According to r²SCAN+rVV10, the ligand transfer F* + GeCl4 → Cl* + GeFCl3, which hands Cl to a top Hf atom (originally bonded to 6 F) on HfF4(100) (1.52 nm² cell) has a length of the newly formed Cl-Hf bond in the product of 2.30 Å.
According to r²SCAN+rVV10, the ligand transfer F* + SiCl4 → Cl* + SiFCl3, which hands Cl to a top Hf atom (originally bonded to 5 F and 3 O) on fluorinated (-111) facet of m-HfO2 carrying 18.3 F per square nanometre (1.31 nm² surface cell) (remark: other bonds change too; the product has a lower form; the starting site has a lower form; the surface is metastable, as it has a lower form) has a length of the newly formed Cl-Hf bond in the product of 2.61 Å.